formula, space group, case, method, remark, result
K2TaNbO6, P4/mmm, "+1% biaxial strain in the (110) plane, other dimensions held", DFT-PBEsol, -, "energy relative to the unstrained structure 3.307 meV per atom; average in-plane normal stress (+ tensile, − compressive) 4.488 GPa"
Al1 Ga1 In2 Sb4, #160, "(0001) biaxial strain, ε = +1%", DFT-PBEsol, -, "energy relative to the unstrained structure 1.909 meV per atom; average in-plane normal stress (+ tensile, − compressive) 0.945 GPa"
Ge1 O4 Si1, #14, +0.75% axial strain in the [001] direction, rigid-ion Morse (force field), -, energy relative to the unstrained structure 0.528 meV per atom; axial stress under uniaxial loading (tensile positive) 2.646 GPa
BiSbTe3, R3m, -0.75% biaxial strain in the (0001) plane, PBE+D3(BJ), -, "energy relative to the unstrained structure 0.783 meV per atom; average in-plane normal stress (+ tensile, − compressive) -0.515 GPa"
FeSe, -, "sheet, +1.5% biaxial strain in its plane", PET-OMat-S (machine-learned potential), -, energy relative to the unstrained structure 2.902 meV per atom; mean in-plane stress (σ_xx + σ_yy)/2 (negative in compression) 0.862 N/m
Sc1 Se2 Tl1, #166, "under uniaxial strain of -3.6% in the [0001] direction, other dimensions fixed", PET-OMat-S (machine-learned potential), -, energy relative to the unstrained structure 9.003 meV per atom; axial stress under uniaxial loading (tensile positive) -3.102 GPa
Mo4 S5 Se3, #6, "(001) biaxial strain, ε = -2.4%", GFN1-xTB (tight binding), doubtful: it relaxed to a cell whose proportions differ from the given one's by over 8%, "energy relative to the unstrained structure 12.13 meV per atom; average in-plane normal stress (+ tensile, − compressive) -4.497 GPa"
Ag1 Al1 S1 Se1, #160, "(0001) biaxial strain, ε = +3%", revPBE+D3(BJ), -, "energy relative to the unstrained structure 7.982 meV per atom; average in-plane normal stress (+ tensile, − compressive) 1.998 GPa"
Al2 P1 Sb1, #160, "(0001) biaxial strain, ε = +1%", DFT-PBE, -, "energy relative to the unstrained structure 1.938 meV per atom; average in-plane normal stress (+ tensile, − compressive) 1.294 GPa"
Au3 Pd1, #139, "under uniaxial strain of +1.5% in the [001] direction, other dimensions fixed", DFT-r2SCAN, doubtful, energy relative to the unstrained structure 2.136 meV per atom
demicheleite-(Br) (BiSBr), -, -2.4% axial strain in the [001] direction, PET-OMAD-S+D3(BJ) (machine-learned potential), -, energy relative to the unstrained structure 1.569 meV per atom; axial stress under uniaxial loading (tensile positive) -0.848 GPa
ZrTiO4, Cm, "+2.4% biaxial strain in the (010) plane, other dimensions held", DFT-PBEsol, -, "energy relative to the unstrained structure 17.53 meV per atom; average in-plane normal stress (+ tensile, − compressive) 8.444 GPa"